Computed values

crystal; space group; case; functional; remark; result
YSc₃S₄; No. 221; -; r²SCAN; doubtful: it includes the strain energy of another functional's geometry; excess enthalpy over a mechanical mixture of Fm3̄m YS and Fm3̄m ScS 33.12 meV per atom
ordered Sn₀.₃₇₅Ge₀.₆₂₅; No. 8; under biaxial strain of +1% in the (001) plane; PBEsol; -; atomic volume 27 Å^3/atom
Na2CaGeCl6; R3; -; PBEsol; -; electron effective mass m* 1.32 m0
Ti₂Pt; No. 139; -; HSE06; -; "DOS within ~0.2 eV of E_F 0.426 states/eV per atom; mean Fermi velocity ⟨v_F⟩ 6.591 10⁵ m/s; VRH shear modulus G 78.39 GPa; Young's modulus (Voigt–Reuss–Hill average) 205.4 GPa; C11 272.5 GPa; C12 143.6 GPa"